F₆SiSr in R3̄m by r2SCAN => density 4.10 g/cm³, energy above competing phases -106 meV/atom, cohesive energy 5.28 eV/atom